First-principles data

crystal & space group & system & method & remark & result \\
\hline
ordered Hf0.5Zr0.5Ir2 & F-43m, cubic & - & r²SCAN & - & ν_VRH 0.285; longitudinal wave speed c_L in a polycrystal 5.117 km s⁻¹; polycrystalline transverse sound velocity 2.805 km s⁻¹; θ_D from the mean sound velocity 364.4 K \\
Ag2Cr2SiS6 & C2/m & (010) surface, 15.4 Å film & r2SCAN+rVV10 & not the ground state & IP 5.47 eV \\